Computed values

PBE predicts that ordered InP0.5Sb0.5 in Cm, No. 8 has a mean atomic volume of 31.1 A^3/atom.
PBE gives MnFeNi2 in P4/mmm, No. 123 a length of lattice vector a of 2.627 angstrom, a c lattice constant of 6.867 angstrom, a ρ_calc of 7.995 g/cm^3, a mean nearest-neighbor separation of 2.519 angstrom and a minimum interatomic distance of 2.509 angstrom.